an S vacancy with added H near the interface of amorphous HfO2 on monolayer WS2, 1.5 Å into the monolayer WS2 from interface 1 by r2SCAN+rVV10 (remark: one site in one model; shallow levels aren't counted; the passivant doesn't stay bonded at the defect; its depth differs with its charge) => stable charge with the Fermi level at the VBM of monolayer WS2 1 e, stable charge with the Fermi level at the CBM of monolayer WS2 -1 e